Simulation summary

| Crystal | Space group | Case | Method | Remark | Result |
|---|---|---|---|---|---|
| clean TiN(100) surface | - | ordered monolayer of the alkyne C6H10 (R-C≡CH → RCC* + ½ H2, R = butyl), 3.2 molecules per nm², 2 per cell | rev-vdW-DF2 | this kind of calculation missed its lab check | height of the monolayer's topmost atom above that of the uncoated surface, excluding hydrogen atoms 4.8 Å |
| gas-phase reaction Te(OMe)2 → Te(OMe) + OMe | - | - | r²SCAN-D4//PBE0-D3(BJ) | not checked against measurements | bond dissociation enthalpy, ΔH_298 214.0 kJ mol⁻¹ |
| bare W(110) | - | ordered monolayer of the sulfonic acid C6H6O3S (R-SO3H → RSO3* + ½ H2, R = phenyl), 3.54 molecules per nm², 1 per cell | rev-vdW-DF2 | not checked against measurements | monolayer formation energy per molecule from the uncoated substrate and the vapor (negative values favorable) -2.65 eV; area-normalized reaction energy with respect to the uncoated substrate and the vapor (negative values favorable) -9.4 eV/nm²; work function of the bare surface 5.09 eV |
| cubic AlAs | - | complex formed by Al-site Si and As-site O, charge +1, C3v symmetry, local vibrational mode: the highest of 5, 2-fold degenerate | r2SCAN | - | isotopic shift in harmonic frequency when the defect's ¹⁶O is replaced by ¹⁸O -20.0 1/cm |
| elementary step Mo(NH2)(CO)2* → Mo(NH2)(CO)* + CO* on the Mo/N termination of β-Mo2N(001) | - | - | harmonic transition-state theory on r²SCAN+rVV10//rev-vdW-DF2 | the same calculation in rev-vdW-DF2 missed its lab check on barriers | log10(k_rev/s⁻¹) at 300 °C, per site at unit coverages 8.1 |
| AlN (wurtzite), Yb content 8.33% of cation sites | - | stress-free, one quasi-random Al44Yb4N48 cell, single domain | PBEsol | not checked against measurements | piezoelectric stress constant e33 1.79 C/m²; piezoelectric stress constant e31 -0.69 C/m²; piezoelectric stress constant e15 -0.34 C/m²; e31,f -1.37 C/m² |
| zinc-blende InAs | F-43m | Ta on In's site, charge +2, no free-carrier scattering, 1e20 defects/cm³ | r²SCAN + T-matrix and Boltzmann transport | this method missed its lab check on dopants that give free carriers; the change in the bonds probably reaches beyond the atoms calculated; the host's gap nearly or wholly closes in this functional | lattice thermal conductivity at 300 K with defect scattering from the mass difference only 19.1 W/mK |
| OH-terminated a-WO3 (4.1 OH/nm²) as a model for tungsten native oxide | - | MoCl5 adsorbed on a full inhibitor layer of (dimethylamino)trimethylsilane (bound by SiMe3(NMe2) + H* → SiC3H9* + C2H7N; 2.7 per nm²), 1.46 nm² cell | transition-state theory on HSE06-D3(BJ)//r²SCAN+rVV10 | not checked against measurements; one patch of a glass that a learned potential made; with estimated vibrations | common logarithm of k_des in s⁻¹ for the molecularly adsorbed species leaving intact at 250 °C 11.8; common logarithm of k_des in s⁻¹ for the molecularly adsorbed species leaving intact at 400 °C 12.9 |
| reaction AlCpCl* → Al(Cp)* + Cl* on Al/Ni-terminated NiAl(110) | - | - | harmonic transition-state theory on r²SCAN+rVV10//rev-vdW-DF2 | the same calculation in rev-vdW-DF2 missed its lab check on barriers | base-10 logarithm of the forward reaction rate constant in s⁻¹ at 200 °C 11.3; base-10 logarithm of the forward reaction rate constant in s⁻¹ at 300 °C 11.5; base-10 logarithm of the forward reaction rate constant in s⁻¹ at 400 °C 11.6; log10(k_rev/s⁻¹) at 300 °C, per site at unit coverages 10.6 |
| OsO2 | P42/mnm | r2SCAN structure | r²SCAN with spin–orbit coupling | - | product of bulk resistivity and electron mean free path for current along a, with constant mean free path 22.3 ×10⁻¹⁶ Ω m²; resistivity–mean free path product for transport along c, constant-λ approximation 22.4 ×10⁻¹⁶ Ω m²; resistivity times electron mean free path (same λ for all states, from the directional mean of the conductivity) 22.3 ×10⁻¹⁶ Ω m² |
| amorphous SiO2 with 4.1 Si-CH3 per nm² | - | recoil ejection of O from the surface, kick along the outward normal to the O atom, which has 2 O-Si bonds to the surface and lies 1.86 Å below the highest atom, 1.45 nm² cell at 0 K, one trajectory after a recoil of 10.5 eV | r²SCAN molecular dynamics | a learned potential made the glass | mag. moment on the O (atomic spheres, 86.98 fs) 1.56 Bohr magnetons; mag. moment on the O (atomic spheres, 107.98 fs) 1.55 Bohr magnetons; mag. moment on the O (atomic spheres, 127.48 fs) 1.56 Bohr magnetons |
| pair of neutral O and Tc atoms in vacuum | - | lowest electronic state found, relative to the separate atoms | scalar-relativistic MP2 | not checked against measurements | interaction energy ΔE_int at 0.3 Å 2698.8 eV; interaction energy ΔE_int at 0.35 Å 1830.8 eV; interaction energy ΔE_int at 0.4 Å 1290.0 eV; interaction energy ΔE_int at 0.45 Å 938.2 eV; interaction energy ΔE_int at 0.5 Å 696.4 eV; interaction energy ΔE_int at 0.6 Å 385.3 eV |
| amorphous Si3N4 with 4.3 NH2 and 4.3 NH per 100 Å² of surface | - | reaction [C2H3O2]* + Mo(C6H6)2 → [C2H3O2]Mo(C6H6)* + C6H6 at a full inhibitor layer of acetic acid (bound by AcOH + NH2* → C2H3O2* + NH3; 4.3 per nm²), 1.16 nm² cell, gas at 10 Pa | transition-state theory on rev-vdW-DF2//r²SCAN+rVV10 | not checked against measurements; from a constrained structure, not a true saddle; its edge-sharing tetrahedra may be unusually reactive; one patch of a glass that a learned potential made; the slab has a lower form; the true top may be higher; with estimated vibrations | decadic logarithm of the rate coefficient in s⁻¹ for reaction out of the adsorbed state at 250 °C 5.0 |
| gaseous As(CF3)3 | - | name: tris(trifluoromethyl)arsine | ωB97M-V//ωB97X-D3(BJ) | - | weight of As-centered 4p orbitals in the relaxed anion's excess-electron orbital 48 %; weight of C-centered 2p orbitals in the relaxed anion's excess-electron orbital 15 %; weight of C-centered 2s orbitals in the relaxed anion's excess-electron orbital 15 %; weight of F-centered 2p orbitals in the relaxed anion's excess-electron orbital 10 %; weight of As-centered 4s orbitals in the relaxed anion's excess-electron orbital 4 %; excess-electron orbital weight outside the occupied free-atom shells (relaxed anion) 7 % |
| the Rh adatom on fcc Rh(110) | - | in a larger cell of 160 sites, ideal cut | RPBE | the same calculation in r2SCAN missed its lab check | migration energy along [-110] 0.50 eV; barrier height for migration crosswise to [-110] 0.78 eV |
| gas-phase dissociation Ru(OMe)2⁺ → Ru(OMe)⁺ + OCH3 | - | - | ωB97M-V//ωB97X-D3(BJ) | not checked against measurements; a ground state's spin is unsure | E_diss at 0 K 2.91 eV |
| clean p(2×2) Si(100) with tilted (buckled) surface dimers and adsorbed HfCl4 | - | coverage 0.85 per nm², intact | r²SCAN+rVV10 | at best metastable, as a reacted form is lower in r2SCAN+rVV10 | substrate deformation energy E_def,sub 0.54 eV; adsorbate contribution to the deformation energy 1.55 eV; interaction energy between the deformed adsorbate and the deformed surface -3.70 eV; nonlocal correlation contribution to the adsorption energy (dispersion) -0.41 eV; ΔZPE of adsorption 0.02 eV; highest adsorbate harmonic frequency 372 1/cm |
| zinc-blende BP | #216 | B-site Ta, charge +2, Ta relaxed off the site, no free-carrier scattering | HSE06 (partly with r²SCAN force constants) + T-matrix and Boltzmann transport | the same calculation in r2SCAN missed its lab check on dopants that give free carriers; from a small supercell, whose images affect the defect strongly | lattice contribution to the thermal conductivity at 300 K with 1 × 10¹⁷ defects per cm³ 525 W/mK; lattice thermal conductivity κL (300 K, 1e18 defects/cm³) 467 W/mK; lattice thermal conductivity κl (300 K, 1e19 defects/cm³) 299 W/mK; κL at 300 K with 1 × 10²⁰ defects/cm³ 104 W/mK |
| CoSi2 | #225 | free-standing 1.24 nm thick (100) film, 9 atomic layers, both faces Si-terminated, with 7.1 Cl atoms/nm² adsorbed in an ordered layer on the top face | PBEsol on rescaled r²SCAN geometries | this method missed its lab check on elements' work functions | mean work function φ (upper and lower surfaces) 5.09 eV |
| the reaction cyclo[CCHCHCH(O)CHCH]* + O* → cyclo[CCCHCH(O)CHCH]* + OH* on Ru(10-15) | - | - | harmonic transition-state theory on r²SCAN+rVV10//rev-vdW-DF2 | the same calculation in rev-vdW-DF2 missed its lab check on barriers | log10 of the forward rate coefficient in s⁻¹ per surface site at 200 °C, for unit coverages of the reactants -2.8; log10 of the forward rate coefficient in s⁻¹ per surface site at 300 °C, for unit coverages of the reactants 0.1; log10 of the forward rate coefficient in s⁻¹ per surface site at 400 °C, for unit coverages of the reactants 2.1; log10(k_rev/s⁻¹) at 300 °C, per site at unit coverages 2.0 |
| gaseous Ni(MeCp)2 | - | name: bis(methylcyclopentadienyl)nickel | B2GP-PLYP-D3(BJ)//ωB97X-D3(BJ) | not checked against measurements; the double hybrid and the other functionals disagree | vertical photodetachment energy of the anion 2.06 eV |
| zinc-blende InP | F-43m | Sb on In's site, charge +1, 1 unpaired electron, no free-carrier scattering, 1e20 defects/cm³ | HSE06 (partly with r²SCAN force constants) + T-matrix and Boltzmann transport | the same calculation in r2SCAN missed its lab check on dopants that give free carriers; the defect's scattering is probably a little low; leaves out scattering by the defect's spin or reorientation; from a small supercell, whose images affect the defect strongly | lattice thermal conductivity at 300 K with defect scattering from force-constant changes only 22.2 W/mK |
| YCo2B2 | I4/mmm | - | PBEsol + Boltzmann transport | the same calculation in r2SCAN missed its lab check | ρph along the a axis at 295 K 14.1 μΩ-cm; phonon-limited electrical resistivity along c at 295 K 7.95 μΩ-cm; direction-averaged phonon-limited resistivity at 295 K 11.2 μΩ-cm |
| P42/nmc tetragonal ZrO2:(Sc,F), Sc on 6.25% of cation sites, F on 3.12% of anion sites | - | stress-free, one quasi-random Zr30Sc2O62F2 cell | HSE06 | not checked against measurements | computed energy band gap (counting any defect levels) 5.8 eV |